compound, symmetry, case, method, specific surface energy [J/m2]
L12 Cu3Au (111), Pm-3m, 12.9-Å-thick slab, GGA-PBEsol, 1.4